clean (110) surface of nickel, recoil ejection of Ni from the surface, 5.728 eV of kinetic energy imparted along the outward normal to the outermost Ni, bound to the surface by 7 Ni–Ni bonds, 0.68 nm² supercell at 0 K, one MD run / r2SCAN molecular dynamics / net upward shift of the nickel atom 143.95 fs into the trajectory: 3.54 angstrom